Crystal, Symmetry, Case, Functional, Remark, Result
the gas-phase reaction Hf(CH3)2Cp2 + SiH3OSiOSiH3 → Hf(Si(CH3)(OSiH3)2)(CH3)Cp2, -, "second reactant: a molecular model of a twofold Si, which is a silylene; surface modeled: silica", PBE0-D3(BJ)//ωB97X-D3(BJ), not checked against measurements, ΔH of reaction at 298 K -185.8 kJ/mol
rs-AlN with 4.17 cation% Zn and 4.17 cation% Sn, -, "fully relaxed Al44Zn2Sn2N48 supercell, one special quasi-random structure", DFT (PBEsol), not checked against measurements, cell parameter a 4.087 Å
adlayer of acac on Al/Cu-terminated θ-CuAl2(101), -, "1.88 nm² cell, acac: acetylacetonate", optB88-vdW//rev-vdW-DF2, not checked against measurements; the surface itself rearranges, "adsorbate formation energy, averaged over all adsorbates at 4.3/nm², with respect to CH4(g), H2O(g) and H2(g) 3.81 eV"
single-layer SnS-type SiGeTe2 with upper Si/Te and lower Ge/Te atoms, -, relaxed from a polar initial structure, HSE06 on r2SCAN+rVV10 geometries, not checked against measurements; another form is lower than the polar one, "2D polarization (in-plane) 416 pC/m; step in the planar-averaged electrostatic potential, upper vacuum minus lower -0.216 V; effective charge per metal atom averaged over the polar displacement 6.6 e"
interstitial H near the interface of Si3N4 on GaN(1-100), -, "5.8 Å into the GaN from interface 2, bonded to 1 Ga + 1 N at charge +1, bonded to 3 Ga at charge -1", TASK, "one site in one model; one charge is only metastable; the H stays a proton, with its electrons on the stack's own atoms; the same calculation in HSE06 missed its lab check", "trap energy E_T − E_V for the +1/0 transition, with respect to the GaN valence band 3.29 eV"
surface-fluorinated bixbyite In2O3(111) (F coverage: 3.4 atoms/nm²), -, "reaction In* + 3 F* + NH3(g) → In vacancy + InF2(NH2)(g) + HF(g) at a top In atom (originally bonded to 3 O and 3 F), cell area 1.78 nm²", r2SCAN+rVV10, this method missed its lab check on which materials etch, "overall reaction energy, normalised to the number of atoms removed 6.99 eV"
amorphous In-Ga-Zn oxide (In:Ga:Zn = 2:1:2), -, "O atom (bonded to 2 In and 2 Zn; 3.71 Å from the defect) at an O vacancy holding one H (charge -1; as H on metal; the missing O was bonded to 1 Ga and 3 Zn; nearest metals Zn at 1.7 Å, Ga at 2.1 Å, Zn at 2.5 Å, Zn at 2.8 Å and In at 2.8 Å)", r2SCAN meta-GGA, "not checked against measurements; a learned potential made the glass; it may ionize in a larger cell; metals trap two of the electrons, and in HSE06 such forms are almost never as stable as charge +1; without the cell's charged background, about 0.2 eV higher per unit of positive charge; with the core hole its sign may differ", "initial-state oxygen 1s core-electron binding energy minus its mean value in the film without defects -0.09 eV; O 1s binding energy shift without final-state effects, relative to the same atom in the absence of the defect 0.29 eV"
HfSiO4, I41/amd, "antimony substituting for hafnium, total spin moment of 1 μB in the -2 charge state and 0 μB in the -3 charge state", HISS, one charge is never the lowest (negative U); this method missed its lab check, trap level E_t − E_v (2-/3-) 7.45 eV; trap depth E_c − E_t (2-/3-) 0.76 eV
first transition state in the aqueous oxidation of the Si-Si bond of Si(OH)3-SiH2PH2 (a cluster model of phosphorus-doped silicon) by peracetic acid, -, "3 further explicit waters, etchant at 1 mol/L, multistep oxidation; at this point: Si-O forms and H transfer", ωB97M-V/SMD//B3LYP-D4, -, Wiberg bond index (WBI) for the Si-Si bond to the departing group 0.86; IAO net charge q(Si) of the central atom 1.54 e; charge of the departing Si atom in the intrinsic atomic orbital basis 0.27 e; WBI of the forming Si–O bond 0.28
single B atom adsorbed on Al(110), -, -, r2SCAN+rVV10, not checked against measurements, ΔE_ads from the free atom (negative = exothermic) -5.585 eV
gaseous Al(NEt2), -, name: (diethylamido)aluminium, G0W0@ωB97X-D3(BJ)//ωB97X-D3(BJ), not checked against measurements, "vertical ionization energy from occupied level 2 (counted from the HOMO, degenerate levels as one) 8.4 eV; vertical ionization energy from occupied level 3 (counted from the HOMO, degenerate levels as one) 12.2 eV; vertical ionization energy from occupied level 4 (counted from the HOMO, degenerate levels as one) 12.4 eV; vertical ionization energy from occupied level 5 (counted from the HOMO, degenerate levels as one) 13.3 eV; vertical ionization energy from occupied level 6 (counted from the HOMO, degenerate levels as one) 14.2 eV; vertical ionization energy from occupied level 7 (counted from the HOMO, degenerate levels as one) 14.8 eV"
one adsorbed niobium atom at a step with a triangular microfacet (B type) on the (0001) surface of ruthenium, -, -, r2SCAN+rVV10, this method missed its lab check on barriers; the slab's magnetism may be an artefact, "activation energy for adatom hopping on the upper terrace 0.512 eV; E_a for hopping along the step foot 0.557 eV; step-edge crossing barrier for a downward hop, referenced to the adatom at the upper edge 0.996 eV; ESB for a descending hop (descent transition state relative to terrace transition state) 0.746 eV; step-edge exchange barrier for downward transport, referenced to the adatom at the upper edge 0.502 eV; saddle-point energy for step descent by exchange relative to the terrace-diffusion saddle point 0.253 eV"
Si, -, "gold–manganese complex (Au_Si–Mn_i), spin-3/2 defect with charge +1 in a roughly C_3v configuration", DD-PBE0 on HSE06 geometries, may be spin-contaminated; sensitive to the k-mesh, total spin-up minus spin-down population of the Au atoms -0.19 electrons; total spin-up minus spin-down population of the Mn atoms 3.63 electrons; total spin-up minus spin-down population of the Si atoms -0.43 electrons
diffusion of the pair of substitutional S and a vacancy on Al sites along the coincidence interface of Al3Sc(111) with Ru(0001), -, "commensurate 3:13 supercell, rotated 16.1°, with Ru strained 2.7%/2.7%", DFT (PBEsol), the same calculation in r2SCAN missed its lab check; an idealized interface, "ΔE_seg (reference: same defect in bulk Al3Sc, negative = segregation favored) -0.81 eV"
regular O atom (as a self-trapping site) near the interface of amorphous HfO2 on amorphous InGaZn4O7, -, "3.6 Å into the amorphous HfO2 from interface 2, at a site bonded to 3 Hf, Fermi level at the VBM of amorphous InGaZn4O7", HSE06 hybrid DFT, one site in one model; not converged with the cell's size; not checked against measurements, charge-state +2 formation energy measured from the as-built neutral site -1.96 eV
single silicon adatom on a bare InAs(110) surface, -, -, r2SCAN+rVV10, "a lower site may have been missed; the adatom is metastable, as it's lower once it enters or rearranges the surface", "nearest-neighbour distance to As at the preferred adsorption site 2.49 Å; perpendicular height over the clean surface's highest atom, in the most favorable site -0.14 Å; Bader charge q in the most favorable site 0.35 e; unsigned Hirshfeld spin moment of the adatom in its ground-state adsorption site 0.00 Bohr magnetons"
Si dangling bond back-bonded to two Si and one O near the HfSiO4/Si(001) interface, -, "0.6 Å into the Si from interface 2, the lower (001) face of Si against HfSiO4, total charge 0, reaction: Si• + H2S → Si-SH + H", LC-ωPBE, "one path at one site in one model; the bonds that change differ from those named; the released atom ends up bonded, not free; not checked against measurements", barrier height for the reverse reaction 1.21 eV
bare (100)-oriented germanium surface with asymmetric dimers in a primitive (2×2) pattern, -, "C atom (bonded to 3 H and C; one of 3 alike) of intact adsorbed dicobalt hexacarbonyl tert-butylacetylene, 0.78 nm⁻² coverage", HSE06 ΔSCF on r2SCAN+rVV10 geometries, "its lab check passed, but had no case like this; partly dissociated, with a bond stretched by over 18%", "C 1s binding energy (referenced to the vacuum level of the adsorbate-free surface, calibrated to one measured line) 288.84 eV"
SiH4 on the Ni/Si-terminated (111) surface of NiSi at an initial CO coverage of 8.6 nm⁻², -, A = 1.16 nm², rev-vdW-DF2, the surface itself rearranges, Bader charge on the adsorbate (net) 0.02 e; adsorption-induced work function change -0.07 eV; ω_max of the adsorbate (harmonic) 2205 cm-1
"hydroxylated α-cristobalite SiO2(101) (single silanols, 4.9 OH/nm²)", -, "band of the Si-O stretch of O bonded to Ru and Si (one mode per cell) at the reacting site before the step O-Ru(C5H5)(CO)2* + H2O → O-Ru(OH)(CO)2* + CpH (earlier: RuCpEt(CO)2 binds at O-H and loses Et as C2H6), simulation cell of 1.6 nm²", DFT (PBEsol), -, average length of the stretching bonds 1.615 Å
Cl_O in a-InGaZnO4, -, "O site with d(O–Ga) = 1.83 Å and d(O–Zn) = 1.93, 1.96 Å in the defect-free cell", DD-PBE0, a learned potential made the glass; not checked against measurements; one site in one model; includes a lasting rearrangement of the glass, "Fermi level, counted upwards from the conduction band minimum, at which the ion takes two electrons and parts into a neutral O vacancy and a distant ion (charge +1) 0.82 eV"
reaction Mo((CH3)3CN)2(N(CH3)2)2* → Mo((CH3)3CN)2(N(CH3)2)* + N(CH3)2* on Si-terminated tetragonal MoSi2(112) precovered with 3.6 I per nm², -, A = 1.65 nm², r2SCAN+rVV10//rev-vdW-DF2, the same calculation in rev-vdW-DF2 missed its lab check on clean surfaces' barriers; no saddle was found on the path, energy of the highest point on the proposed path relative to the adsorbed reactant 1.00 eV
CH3OH* → CH3O* + H* on Mo(110) already carrying 2.9 × 10¹⁴ (CH3)3CN/cm², -, A = 1.75 nm², r2SCAN+rVV10//rev-vdW-DF2, the same calculation in rev-vdW-DF2 missed its lab check on clean surfaces' barriers; the clean surface's cell may differ in width, difference in gas-referenced transition-state energy between the covered and clean surfaces (covered − clean) 0.38 eV
H2 adsorbed on bare rutile-phase SnO2(110), -, "coverage 0.78 per nm², reacted: split into H (on O) and H (on Sn), 1 H-H bond opened", ωB97M-V//r2SCAN+rVV10, depends on the slab's thickness; other products may be lower, adsorption energy of the reacted state relative to the gas-phase molecule (negative if exothermic) -1.50 eV